Calculated properties

MgGeN2 (space group P3m1), (11-20) surface, 8.1 Å film
functional: PBE+D3(BJ)
remark: doubtful: it includes the strain energy of another functional's geometry
specific surface energy: 1.48 J/m2